First-principles data

hexagonal ZrHfN2(11-20) surface (P-6m2), 4.7 Å thin film by PET-OMat-S (machine-learned potential) → surface energy per unit area 2.0 J/m²
InGaSe2 (Cm), sheet, 3 layers by GLLB-SC → conduction-band effective mass 0.16 m0